{"compound": "H-saturated Ge(100)-2×1 (two H per dimer, one on each Ge)", "system": "band of the symmetric C-H stretch of CH3 bonded to N (the lower in wavenumber of 2 such; 2 modes per cell) at the reacting site after the step Ge-H* + Hf(NEtMe)4 → Ge-Hf(NEtMe)3* + HNEtMe, in-plane cell area of 1.3 nm²", "method": "r2SCAN+rVV10", "remark": "the product may have lower forms", "mean length of the stretching bonds [Å]": 1.105, "Cartesian force constant between the bond's two atoms (along the bond) [eV/Å²]": 26.7}
{"compound": "HF-modified H:Si(100)-(2×1) (3.4 added HF/nm², originally one H per dimer atom)", "system": "recoil ejection of SiF3 from the surface, entire SiF₃ fragment knocked perpendicularly away from the surface, initially held by 1 Si–Si bond with its Si atom 1.08 Å lower than the highest atom, lateral cell area 1.18 nm², 0 K", "method": "DFT (r2SCAN)", "remark": "Bader's method divides the host's own bonds unreliably", "Bader charge of the kicked Si (before the kick) [e]": 2.15, "mean Bader charge of the Si bonded to it (before the kick) [e]": 0.84}
{"compound": "OH on unpassivated, bare W(110)", "system": "non-dissociative adsorption, θ = 0.88 nm⁻²", "method": "r2SCAN+rVV10", "shortest bond from adsorbate O to surface W [Å]": 2.13, "largest change in O-H bond length on adsorption [Å]": -0.009}
{"compound": "I-adsorbed Cu(111) (θ = 9.1 I/nm², initially adsorbate-free surface)", "system": "surface area of 0.66 nm² per cell", "method": "RPBE//r2SCAN+rVV10", "remark": "a rebuilt layer, which a real surface needn't reach; r2SCAN+rVV10 missed its lab check on level shifts", "work function [eV]": 6.03, "change in work function from the unmodified surface [eV]": 1.37}
{"compound": "amorphous Si₃N₄ surface terminated with 4.3 NH₂ and 4.3 NH per nm²", "system": "etch step (*N)3Si(NH2) + HF(g) + NH3(g) → (*N)2SiF(NH2) + *NH + NH3(g) (HF breaking the Si-N back bond, with NH3 as the proton's relay), four-coordinate Si site, Si-N = 1.73/1.73/1.79/1.79 Å in the initial state, 1.79 Å bond dissociates, 1.16 nm² periodic cell", "method": "HSE06-D3(BJ)//r2SCAN+rVV10", "remark": "one patch of a glass that a learned potential made; one site of one small amorphous model; the surface is metastable, as it has a lower form", "calculated gap of the thin slab with its surface states (before the step) [eV]": 4.34, "highest occupied level of the slab (before the step, relative to vacuum) [eV]": -5.17, "lowest unoccupied level of the slab (before the step, relative to vacuum) [eV]": -0.83}
{"compound": "one extra H2O molecule (intact or dissociated into two OH groups) in a-InGaZnO₄ (cooling rate 3 K/ps)", "system": "at a site beside a void where it rests at charge 0 as two hydroxyls, with O bonded to In at 2.18 Å, In at 2.31 Å, Zn at 2.38 Å, and O bonded to Zn at 2.05 Å, In at 2.12 Å, In at 2.38 Å", "method": "DD-PBE0", "remark": "a learned potential made the glass; not checked against measurements, and a related check on crystals missed; one site in one model", "energy as two hydroxyls less that as the whole molecule [eV]": -0.19}
{"compound": "amorphous SiO₂ with a surface Si-CH₃ density of 4.1 nm⁻²", "system": "F atom (bonded to Hf; F-Hf 1.94 Å; one of 2 alike) of intact adsorbed HfF4, adsorbed at a surface density of 0.69 × 10¹⁴ per cm²", "method": "PBEsol ΔSCF on r2SCAN+rVV10 geometries", "remark": "its lab check passed, but had no case like this; one small patch, and a learned potential made the glass", "core-level F 1s binding energy (from the vacuum level of the adsorbate-free surface, calibrated to one measured line) [eV]": 689.28}
{"compound": "gas-phase EI fragmentation pathway RuHF₃ + e⁻ → RuF₃ + H⁺ + 2e⁻", "method": "r2SCAN-D4//ωB97X-D3(BJ)", "remark": "not checked against measurements; a ground state's spin is unsure", "thermochemical threshold energy at 0 K [eV]": 15.90}
{"compound": "Ruddlesden-Popper-type Sr₃Ti₂O₇ with 2 La and 2 Sc substituting for Sr and Ti, respectively, per 2 formula units", "system": "lowest arrangement found, stress-free, space group P-1, the ideal Ruddlesden-Popper cell's axes a ≤ b, single domain at 0 K and fixed strain", "method": "DFT (PBEsol)", "remark": "the same calculation in r2SCAN+rVV10 missed its lab check", "mean static permittivity": 35.3, "static permittivity along a": 40.7, "static permittivity along b": 35.0, "static permittivity along c": 30.3}
{"compound": "O₃ on chlorinated monoclinic HfO₂(1̄11) with 2.3 terminal and 6.9 bridging Cl per nm²", "system": "non-dissociative adsorption, θ = 0.76 nm⁻²", "method": "ωB97M-V//r2SCAN+rVV10", "remark": "not checked against measurements; at best metastable, as a reacted form is lower in r2SCAN+rVV10", "adsorption energy (negative if bound) [eV]": -0.22}
{"compound": "4H-SiC", "space_group": "P63mc", "system": "C on Si's site next to Ge on Si's site, 4H polytype, charge 0, Cs symmetry", "method": "RPBE at r2SCAN's lattice", "mean distance from C to 4 C neighbours (for the defect's C) [Å]": 1.664}
{"compound": "zinc-blende InP", "space_group": "F-43m", "system": "interstitial Ag", "method": "r2SCAN+rVV10 with HSE06 band edges + a hydrogenic model with r2SCAN's band mass", "remark": "a lower state may be missing; less sure for a partly filled d or f shell", "transition level above valence band (+1/0) [eV]": 1.41, "transition level below conduction band (+1/0) [eV]": 0.01}